Q: What does r²SCAN+rVV10 give for WMoS4 (space group Amm2)?
A: The theoretical V(∂E_g^dir/∂V) is 0.11 eV and the bulk modulus under hydrostatic loading is 36.9 GPa.

Q: What does r2SCAN give for Ti₂Zn₂In (space group Cmmm)?
A: The Ti 3d PDOS per atom integrated over occupied states is 3.1, the occupied Ti 3d band center relative to the Fermi level is -1.31 eV, the Zn 3d PDOS per atom integrated over occupied states is 9.9, the occupied Zn 3d band center relative to the Fermi level is -7.41 eV, the In 5s PDOS per atom integrated over occupied states is 1.2 and the occupied In 5s band center relative to the Fermi level is -6.38 eV.

Task: estimate the r²SCAN shifted to the HSE06 gap result for CaP4O11 (space group Cmce).
Answer: index of refraction along a at a wavelength of 589 nm 1.49, refractive index along the b axis at 589 nm 1.52 and c-axis refractive index at 589 nm 1.51
Measurements on CaP4O11 (phase not stated) find a refractive index of 1.499 (at 589 nm, greatest principal value).

Task: estimate the r2SCAN result for Ca₃MgAl₈ (space group R3m).
Answer: real part ε_1 of the complex permittivity for 633 nm light -8.2 and imaginary part of the dielectric function at 633 nm 18

Task: estimate the r2SCAN result for Cs₂IrH₄F₁₀ (space group P2₁/c).
Answer: mean atomic volume 15.0 Å^3/atom

Q: What does r²SCAN shifted to the HSE06 gap give for Rb₃PbZn₂F₉ (space group P3̄m1)?
A: The direct-transition absorption onset at α = 1 × 10⁴ cm⁻¹ is 6.11 eV, the theoretical energy difference ΔE (absorption onset minus band gap) is 0.60 eV, the direct-transition absorption onset at α = 10 × 10⁴ cm⁻¹ is 6.12 eV, the direct absorption coefficient at 589 nm is 0.00 per μm and the η_max of an ideal 0.5 μm thick solar cell (direct transitions only) is 0.0 %.

Task: estimate the r²SCAN+rVV10 result for C₅H₆OS₂ (space group P2₁/c).
Answer: electron effective mass m* 3.00 m_e

Q: What does r2SCAN give for Pd2CuAl (space group P4/mmm)?
A: The V_zz(Pd) is -7.81 ×10²¹ V/m², the electric field gradient asymmetry η at the palladium nucleus is 0.41, the unsigned quadrupole coupling constant (QCC) of Pd is 125 MHz, the highest nuclear quadrupole resonance frequency of palladium is 36.3 MHz, the V_zz(Cu) is -3.19 ×10²¹ V/m² and the electric field gradient asymmetry η at the copper nucleus is 0.00.

Task: estimate the r2SCAN result for Mg8Ni (space group I4/mmm).
Answer: mean atomic volume 20.2 Å^3/atom

Task: estimate the HSE06 result for CaMg₃₀CrO₃₂ (space group P4/mmm).
Answer: theoretical band gap E_g 2.78 eV

Q: What does r²SCAN+rVV10 shifted to the HSE06 gap give for ZnIn₂Se₂S₂ (space group C2)?
A: The refractive index along the b axis at 589 nm is 2.67, the n(589 nm) nearly ⊥ ab is 2.70 and the real part of the refractive index at 589 nm with the electric field 4° off the a axis is 2.82.

Q: What does r2SCAN give for Zr₄AuGeC₂ (space group P6̄m2)?
A: The density of states at the Fermi energy is 0.46 per eV per atom.